DFT results

RhPdSr2O6 (C2/m) by r²SCAN -> magnetization M 0.30 μ_B/atom
C8H2I3NO4Pb (P3_1) by r²SCAN+rVV10 -> 6s orbital population per Pb atom (occupied states) 1.9, barycentre of the filled part of the Pb 6s band referenced to the valence band edge Ev -6.17 eV, 6p orbital population per Pb atom (occupied states) 0.9, barycentre of the filled part of the Pb 6p band referenced to the valence band edge Ev -4.22 eV, 2p orbital population per C atom (occupied states) 2.3, barycentre of the filled part of the C 2p band referenced to the valence band edge Ev -5.61 eV
TiNiSi-type AlPdTb by r²SCAN -> shortest Pd–Al bond length 2.59 Å, shortest Tb–Pd bond length 2.83 Å
Zr4InN2 (Cmcm) by r²SCAN -> 2p orbital population per N atom (occupied states) 4.1, DOS-weighted average of E − EF over occupied N 2p states -4.87 eV
BiLa4SeS2 (P2/m) by r²SCAN+rVV10 -> volume-specific absorption cross-section σ_abs/V of a small sphere in H₂O (400–700 nm) 16 μm²/μm³, volume-specific absorption cross-section σ_abs/V of a small sphere in H₂O (700–1350 nm) 18 μm²/μm³
Ba3Zn4Si4 (Immm) by r²SCAN -> heat of formation -0.41 eV per atom
Bi2Ba2O7 (Imma) by GW (G₀W₀@r²SCAN) -> calculated Eg^dir 1.90 eV, VBM quasiparticle weight Z 0.70, quasiparticle weight at the conduction band minimum 0.76, calculated energy gap including spin-orbit interaction 1.68 eV, calculated min. direct gap (incl. SOC) 1.93 eV
GaRhCa (P4/nmm) by r²SCAN -> reflectance at a wavelength of 450 nm 43 %, reflectance at a wavelength of 550 nm 53 %, reflectance at a wavelength of 633 nm 55 %, reflectance at a wavelength of 650 nm 55 %
CuAcAsH (P3m1) by r²SCAN -> cell volume per atom 18.1 Å³/atom
Ga5Pd3Y2 (Ibam) by r²SCAN -> real part of the dielectric function at 633 nm -4.3, imaginary relative permittivity (2nk) at 633 nm 15
CoLa2P (Amm2) by r²SCAN -> elastic stiffness constant C11 98.5 GPa, elastic stiffness constant C12 49.9 GPa, elastic stiffness constant C13 32.9 GPa, elastic stiffness constant C22 105 GPa, elastic stiffness constant C23 40.2 GPa, elastic stiffness constant C33 70.5 GPa
CeHS (P6_3/mmc) by r²SCAN -> convex hull distance ΔE_hull 0.0 meV/atom, cohesive energy 4.85 eV per atom, crystal density 5.51 g/cc
PuEr2Cs3S6 (C2/m) by r²SCAN+rVV10 -> hole effective mass along a 37 mₑ, hole effective mass along b 46 mₑ
Y2NiRuGa4 (Amm2) by r²SCAN -> mean atoms-in-molecules (AIM) basin volume for Y 15.5 Å3, mean atoms-in-molecules (AIM) basin volume for Ni 16.4 Å3, mean atoms-in-molecules (AIM) basin volume for Ru 21.6 Å3, mean atoms-in-molecules (AIM) basin volume for Ga 18.3 Å3
BiCdBa2P (P2_1/m) by r²SCAN+rVV10 -> 5p orbital population per Ba atom (occupied states) 6.0, barycentre of the filled part of the Ba 5p band referenced to the valence band edge Ev -13.60 eV, 4d orbital population per Cd atom (occupied states) 10, barycentre of the filled part of the Cd 4d band referenced to the valence band edge Ev -9.03 eV, 6s orbital population per Bi atom (occupied states) 1.9, barycentre of the filled part of the Bi 6s band referenced to the valence band edge Ev -10.42 eV
C20H36N2O4 (P-1) by r²SCAN+rVV10 -> mean atoms-in-molecules (AIM) basin volume for C 8.2 Å3, mean atoms-in-molecules (AIM) basin volume for H 6.4 Å3, mean atoms-in-molecules (AIM) basin volume for O 17.6 Å3, mean atoms-in-molecules (AIM) basin volume for N 14.0 Å3
AlZn3La6 (P2_1/m) by r²SCAN -> shortest La–Zn bond length 3.10 Å, nearest-neighbour La–La distance 3.11 Å, shortest La–Al bond length 3.15 Å
SnNbZrC (P-3m1) by r²SCAN -> Fermi-level density of states g(EF) in the presence of SOC 0.35 per eV per atom
Pb4P6N12S (I-43m) by r²SCAN -> modulus of rigidity (G) 63.5 GPa, modulus of elasticity 168 GPa, Poisson coefficient 0.32, crystal density 5.78 g/cc, bulk modulus of elasticity 155 GPa, elastic anisotropy index Aᵁ 0.26
BiSnTi (Fddd) by r²SCAN -> heat of formation -0.20 eV per atom
SrGeSe3 (P21/c) by r²SCAN+rVV10 -> conduction-band effective mass along the bc-plane normal 0.054 mₑ, electron mass parallel to the b-axis 0.67 mₑ, electron effective mass along [001] 0.85 mₑ
W5Nb2Ta5 (C2/m) by r²SCAN (remark: metallic, and in good metals electrons carry most of the heat) -> B/G ratio 3.57, longitudinal speed of sound 4.50 km s⁻¹, transverse sound velocity 2.04 km s⁻¹, mean acoustic wave velocity 2.29 km s⁻¹, Debye temp. 266 K, minimum phonon thermal conductivity 0.72 W/(m·K)
SrMgIn2Ga2 (P-3m1) by r²SCAN -> 5s orbital population per In atom (occupied states) 1.2, DOS-weighted average of E − EF over occupied In 5s states -5.61 eV, 5p orbital population per In atom (occupied states) 2.4, DOS-weighted average of E − EF over occupied In 5p states -3.04 eV, 4s orbital population per Ga atom (occupied states) 1.3, DOS-weighted average of E − EF over occupied Ga 4s states -6.03 eV
Zn6PdCa12 (Im-3) by r²SCAN -> ωp 2.43 eV, Fermi-surface rms average of vF 2.79 ×10⁵ m/s, product of electrical resistivity ρ and carrier mean free path λ 26.0 ×10⁻¹⁶ Ω m²